{"compound": "cubic VTc2Ge", "space_group": "Fm-3m", "system": "(210)-oriented surface", "method": "r2SCAN+rVV10", "surface energy [J/m2]": 3.08}
{"compound": "Mg3Si2Se6", "space_group": "P-31c", "system": "(0001) surface", "method": "r2SCAN+rVV10", "remark": "may be polar", "surface energy [J/m2]": 0.97}
{"compound": "monoclinic AgAu2In3O6", "space_group": "C2/m", "system": "(100)-oriented surface", "method": "r2SCAN+rVV10", "surface energy [J/m2]": 0.98}
{"compound": "orthorhombic ordered Ge0.5Si0.5", "space_group": "Pnma", "system": "(010)-oriented surface", "method": "r2SCAN+rVV10", "surface energy [J/m2]": 1.40}
{"compound": "LaPt3", "space_group": "Pm-3m", "system": "(211) surface", "method": "r2SCAN meta-GGA", "surface energy [J/m2]": 1.20}
{"compound": "triclinic LiGaSiTeS3", "space_group": "P1", "system": "(100)-oriented surface", "method": "r2SCAN meta-GGA", "remark": "may be polar", "surface energy [J/m2]": 0.48}
{"compound": "Zr4W3Mo3Si2", "space_group": "P-6m2", "system": "(11-20) surface", "method": "r2SCAN meta-GGA", "surface energy [J/m2]": 2.52}
{"compound": "telluropalladinite (Pd9Te4)", "system": "(110)-oriented surface", "method": "RPBE", "surface energy [J/m2]": 0.42}